First-principles data

compound & space group & system & theory & result \\
\hline
BaPdSe3 & P63/mmc & - & N12 & density of states within about 0.2 eV of the Fermi level 0.447 states/eV per atom \\
Sc3TiPd4 & I4/mmm & under biaxial strain of +2% in the (001) plane, other dimensions fixed & GGA-PBEsol & density of states within about 0.2 eV of the Fermi level 0.972 states/eV per atom; energy relative to the unstrained cell 10.72 meV/atom; mean in-plane stress, positive in tension 5.151 GPa \\